Computed values

We ran TASK on Ge on Si's site near the interface of SiO2 on Si0.75Ge0.25(001) strained to Si (3.3 Å into the amorphous SiO2 from interface 2, at a site bonded to 4 O) (remark: one site in one model; shallow levels aren't counted) and found that its charge state stable throughout the band gap of Si0.75Ge0.25 is 0.00 e.